Relaxed structures from a DFT study of F2 adsorbed on amorphous HfO2 with 6.7 F per nm²

They can include metastable forms and reference structures, such as a clean host or a free molecule. Learned potentials proposed many of the starting structures, and made any amorphous part.

A slab (F10H6Hf28O55), relaxed in r2SCAN+rVV10 with the first 49 atoms held:
99
Lattice="11.0452 0 0 -0.3012 10.8186 0 0 0 30" pbc="T T F"
H 3.936 6.808 5
O 4.146 7.473 5.655
H 0.503 1.544 6.021
H 2.618 3.776 6.006
O 1.034 0.885 6.479
O 1.971 3.436 6.627
H 6.892 8.544 6.691
O 1.544 9.102 6.869
O 9.528 8.735 7.066
Hf 3.057 7.979 7.209
H 4.377 10.627 7.22
O 2.018 6.307 7.3
O 4.565 9.685 7.311
O 6.901 8.257 7.61
Hf -0.088 9.996 7.559
O 10.165 4.413 7.75
Hf 2.333 1.742 7.914
O 4.261 1.958 7.916
Hf 1.026 4.792 7.981
H 6.879 6.044 7.958
O 9.872 0.572 8.287
O 6.962 5.309 8.578
O 7.571 2.533 8.751
Hf 8.725 8.243 8.782
O 1.72 0.124 8.932
Hf 5.617 9.168 9.042
O 1.548 3.061 9.13
Hf 8.717 4.309 9.109
O 3.958 7.954 9.117
Hf 5.618 2.347 9.356
O 9.403 6.454 9.389
O 10.53 9.066 9.431
O 5.564 0.263 9.567
Hf 8.797 1.012 9.78
O 7.66 9.826 9.836
O 0.983 5.385 9.872
O 5.046 4.194 9.951
O 6.887 7.56 9.973
O 9.74 2.813 10.215
Hf 6.206 5.764 10.69
O 1.466 8.172 10.661
Hf 0.733 10.249 10.7
Hf -0.152 6.857 10.828
Hf 0.517 3.438 10.92
O 7.726 4.499 10.956
O 4.279 2.079 11.061
O 6.846 1.814 11.203
Hf 3.387 7.977 11.179
O 5.192 9.052 11.168
O 9.959 0.182 11.249
O 0.987 1.493 11.346
O 4.174 6.148 11.366
Hf 5.194 0.332 11.645
O 10.293 5.041 11.605
O 2.768 10.198 11.591
Hf 4.039 3.955 11.816
O 9.405 8.112 11.826
Hf 7.402 8.695 11.751
O 2.053 4.096 12.193
O 6.855 6.83 12.393
O 6.72 10.459 12.522
Hf 7.392 3.189 12.608
O 5.773 4.403 12.654
O 0.413 9.873 12.745
O 0.431 6.833 12.943
Hf 10.721 1.057 12.977
O -0.041 3.128 13.228
O 2.954 8.089 13.246
O 8.791 1.787 13.323
O 4.462 0.13 13.539
O 3.803 2.72 13.542
Hf 10.301 5.114 13.587
Hf 2.258 10.143 13.721
O 8.312 4.714 13.751
Hf 10.101 8.62 13.82
O 7.856 8.652 13.914
O 1.532 1.168 14.02
O 6.412 1.923 13.977
Hf 1.918 3.26 14.118
Hf 7.781 0.244 14.197
Hf 7.494 6.592 14.249
O 9.486 10.538 14.289
O 3.35 5.163 14.364
Hf 1.962 6.751 14.381
O 9.48 6.779 14.56
O 0.865 4.982 14.835
F 5.48 7.117 14.802
Hf 4.653 1.605 14.93
O 1.022 8.592 14.876
F 3.362 0.022 15.621
F 6.373 0.198 15.714
F 5.224 3.502 15.805
Hf 4.665 5.483 15.807
F 2.878 2.635 15.863
F 6.784 5.523 15.906
F 10.513 8.774 16.03
F 3.161 7.004 16.061
F 9.015 8.891 16.719
F 4.271 5.284 17.642

A slab (F10H6Hf28O55), relaxed in r2SCAN+rVV10 with the first 49 atoms held:
99
Lattice="11.0452 0 0 -0.3012 10.8186 0 0 0 30" pbc="T T F"
H 3.936 6.808 5
O 4.146 7.473 5.655
H 0.503 1.544 6.021
H 2.618 3.776 6.006
O 1.034 0.885 6.479
O 1.971 3.436 6.627
H 6.892 8.544 6.691
O 1.544 9.102 6.869
O 9.528 8.735 7.066
Hf 3.057 7.979 7.209
H 4.377 10.627 7.22
O 2.018 6.307 7.3
O 4.565 9.685 7.311
O 6.901 8.257 7.61
Hf -0.088 9.996 7.559
O 10.165 4.413 7.75
Hf 2.333 1.742 7.914
O 4.261 1.958 7.916
Hf 1.026 4.792 7.981
H 6.879 6.044 7.958
O 9.872 0.572 8.287
O 6.962 5.309 8.578
O 7.571 2.533 8.751
Hf 8.725 8.243 8.782
O 1.72 0.124 8.932
Hf 5.617 9.168 9.042
O 1.548 3.061 9.13
Hf 8.717 4.309 9.109
O 3.958 7.954 9.117
Hf 5.618 2.347 9.356
O 9.403 6.454 9.389
O 10.53 9.066 9.431
O 5.564 0.263 9.567
Hf 8.797 1.012 9.78
O 7.66 9.826 9.836
O 0.983 5.385 9.872
O 5.046 4.194 9.951
O 6.887 7.56 9.973
O 9.74 2.813 10.215
Hf 6.206 5.764 10.69
O 1.466 8.172 10.661
Hf 0.733 10.249 10.7
Hf -0.152 6.857 10.828
Hf 0.517 3.438 10.92
O 7.726 4.499 10.956
O 4.279 2.079 11.061
O 6.846 1.814 11.203
Hf 3.387 7.977 11.179
O 5.192 9.052 11.168
O 9.891 0.188 11.322
O 0.941 1.468 11.307
O 4.189 6.147 11.378
Hf 5.117 0.316 11.646
O 10.281 5.063 11.594
O 2.751 10.2 11.578
Hf 7.403 8.729 11.73
O 9.409 8.099 11.789
Hf 4.014 3.945 11.857
O 2.042 4.083 12.206
O 6.878 6.869 12.402
O 6.656 10.449 12.527
Hf 7.393 3.172 12.601
O 5.803 4.394 12.654
O 0.339 9.924 12.776
O 0.389 6.884 12.917
Hf 10.79 1.106 12.974
O -0.069 3.145 13.099
O 2.991 8.085 13.213
O 8.809 1.665 13.431
O 4.464 0.1 13.565
O 3.809 2.744 13.583
Hf 10.317 5.087 13.575
O 8.315 4.706 13.75
Hf 10.205 8.457 13.729
Hf 2.237 10.117 13.759
O 1.674 1.161 13.853
O 7.953 8.717 13.905
O 6.393 1.925 13.967
Hf 7.621 0.276 14.211
Hf 7.508 6.546 14.241
Hf 1.87 3.273 14.292
Hf 1.981 6.842 14.422
O 3.35 5.141 14.454
O 9.479 6.763 14.623
O 9.28 10.214 14.718
O 0.877 5.136 14.757
F 5.525 7.104 14.786
Hf 4.602 1.609 14.948
O 0.962 8.576 14.853
F 10.563 0.488 15.185
F 0.485 2.752 15.603
F 3.009 10.789 15.627
F 6.286 0.243 15.776
F 5.304 3.516 15.797
Hf 4.686 5.474 15.829
F 3.026 2.57 15.945
F 6.831 5.547 15.932
F 3.234 7.087 16.05
F 4.234 5.277 17.65

A slab (F10H6Hf28O55), relaxed in r2SCAN+rVV10 with the first 49 atoms held:
99
Lattice="11.0452 0 0 -0.3012 10.8186 0 0 0 30" pbc="T T F"
H 3.936 6.808 5
O 4.146 7.473 5.655
H 0.503 1.544 6.021
H 2.618 3.776 6.006
O 1.034 0.885 6.479
O 1.971 3.436 6.627
H 6.892 8.544 6.691
O 1.544 9.102 6.869
O 9.528 8.735 7.066
Hf 3.057 7.979 7.209
H 4.377 10.627 7.22
O 2.018 6.307 7.3
O 4.565 9.685 7.311
O 6.901 8.257 7.61
Hf -0.088 9.996 7.559
O 10.165 4.413 7.75
Hf 2.333 1.742 7.914
O 4.261 1.958 7.916
Hf 1.026 4.792 7.981
H 6.879 6.044 7.958
O 9.872 0.572 8.287
O 6.962 5.309 8.578
O 7.571 2.533 8.751
Hf 8.725 8.243 8.782
O 1.72 0.124 8.932
Hf 5.617 9.168 9.042
O 1.548 3.061 9.13
Hf 8.717 4.309 9.109
O 3.958 7.954 9.117
Hf 5.618 2.347 9.356
O 9.403 6.454 9.389
O 10.53 9.066 9.431
O 5.564 0.263 9.567
Hf 8.797 1.012 9.78
O 7.66 9.826 9.836
O 0.983 5.385 9.872
O 5.046 4.194 9.951
O 6.887 7.56 9.973
O 9.74 2.813 10.215
Hf 6.206 5.764 10.69
O 1.466 8.172 10.661
Hf 0.733 10.249 10.7
Hf -0.152 6.857 10.828
Hf 0.517 3.438 10.92
O 7.726 4.499 10.956
O 4.279 2.079 11.061
O 6.846 1.814 11.203
Hf 3.387 7.977 11.179
O 5.192 9.052 11.168
O 10.07 0.228 11.187
O 4.158 6.139 11.349
O 0.951 1.465 11.374
O 2.747 10.185 11.546
O 10.299 5.021 11.6
Hf 5.272 0.319 11.707
Hf 4.036 3.97 11.833
O 9.406 8.148 11.785
Hf 7.364 8.701 11.799
O 2.026 4.042 12.16
O 6.857 6.817 12.393
O 6.751 10.452 12.548
O 5.772 4.418 12.639
Hf 7.368 3.166 12.68
O 0.415 9.887 12.717
O 0.395 6.835 12.9
Hf 10.729 1.049 13.065
O 8.818 1.773 13.219
O 2.97 8.089 13.221
O -0.04 3.131 13.28
O 4.368 0.186 13.493
O 3.792 2.729 13.535
Hf 10.291 5.104 13.599
Hf 2.238 10.078 13.727
O 8.303 4.709 13.761
Hf 10.121 8.572 13.76
O 7.897 8.594 13.93
O 1.544 1.203 13.993
O 6.422 1.903 14.018
Hf 1.935 3.312 14.167
O 3.304 5.133 14.315
Hf 7.49 6.586 14.264
O 9.551 10.472 14.278
Hf 7.833 0.327 14.404
Hf 1.893 6.846 14.397
O 9.502 6.774 14.611
F 5.449 7.087 14.68
O 0.851 5.037 14.832
O 0.931 8.567 14.847
Hf 4.711 1.502 15.141
F 5.804 10.573 15.323
F 5.232 3.619 15.537
F 2.936 10.715 15.572
Hf 4.645 5.498 15.766
F 2.856 2.642 15.855
F 6.773 5.651 15.975
F 3.157 7.03 16.01
F 8.359 1.138 16.06
F 5.103 1.469 16.994
F 4.218 5.256 17.578

A slab (F10H6Hf28O55), relaxed in r2SCAN+rVV10 with the first 49 atoms held:
99
Lattice="11.0452 0 0 -0.3012 10.8186 0 0 0 30" pbc="T T F"
H 3.936 6.808 5
O 4.146 7.473 5.655
H 0.503 1.544 6.021
H 2.618 3.776 6.006
O 1.034 0.885 6.479
O 1.971 3.436 6.627
H 6.892 8.544 6.691
O 1.544 9.102 6.869
O 9.528 8.735 7.066
Hf 3.057 7.979 7.209
H 4.377 10.627 7.22
O 2.018 6.307 7.3
O 4.565 9.685 7.311
O 6.901 8.257 7.61
Hf -0.088 9.996 7.559
O 10.165 4.413 7.75
Hf 2.333 1.742 7.914
O 4.261 1.958 7.916
Hf 1.026 4.792 7.981
H 6.879 6.044 7.958
O 9.872 0.572 8.287
O 6.962 5.309 8.578
O 7.571 2.533 8.751
Hf 8.725 8.243 8.782
O 1.72 0.124 8.932
Hf 5.617 9.168 9.042
O 1.548 3.061 9.13
Hf 8.717 4.309 9.109
O 3.958 7.954 9.117
Hf 5.618 2.347 9.356
O 9.403 6.454 9.389
O 10.53 9.066 9.431
O 5.564 0.263 9.567
Hf 8.797 1.012 9.78
O 7.66 9.826 9.836
O 0.983 5.385 9.872
O 5.046 4.194 9.951
O 6.887 7.56 9.973
O 9.74 2.813 10.215
Hf 6.206 5.764 10.69
O 1.466 8.172 10.661
Hf 0.733 10.249 10.7
Hf -0.152 6.857 10.828
Hf 0.517 3.438 10.92
O 7.726 4.499 10.956
O 4.279 2.079 11.061
O 6.846 1.814 11.203
Hf 3.387 7.977 11.179
O 5.192 9.052 11.168
O 10.07 0.228 11.187
O 4.158 6.139 11.349
O 0.951 1.465 11.374
O 2.745 10.185 11.546
O 10.298 5.021 11.599
Hf 5.274 0.32 11.708
Hf 4.036 3.97 11.833
O 9.406 8.148 11.784
Hf 7.364 8.701 11.799
O 2.026 4.042 12.16
O 6.857 6.817 12.392
O 6.753 10.452 12.547
O 5.772 4.418 12.639
Hf 7.368 3.166 12.68
O 0.415 9.886 12.717
O 0.395 6.834 12.901
Hf 10.729 1.049 13.065
O 8.819 1.774 13.22
O 2.968 8.088 13.221
O -0.04 3.131 13.279
O 4.367 0.184 13.492
O 3.792 2.728 13.535
Hf 10.29 5.104 13.599
Hf 2.238 10.077 13.727
O 8.302 4.709 13.762
Hf 10.12 8.572 13.76
O 7.896 8.594 13.93
O 1.543 1.202 13.993
O 6.42 1.9 14.014
Hf 1.935 3.312 14.167
O 3.302 5.13 14.316
Hf 7.489 6.586 14.264
O 9.55 10.472 14.278
Hf 7.833 0.327 14.404
Hf 1.892 6.845 14.398
O 9.501 6.774 14.611
F 5.447 7.082 14.675
O 0.849 5.037 14.833
O 0.93 8.566 14.848
Hf 4.711 1.501 15.14
F 5.804 10.57 15.321
F 5.236 3.619 15.534
F 2.936 10.714 15.571
Hf 4.644 5.495 15.765
F 2.858 2.639 15.853
F 6.773 5.654 15.977
F 3.159 7.031 16.009
F 8.358 1.142 16.058
F 5.105 1.467 16.992
F 4.208 5.249 17.575
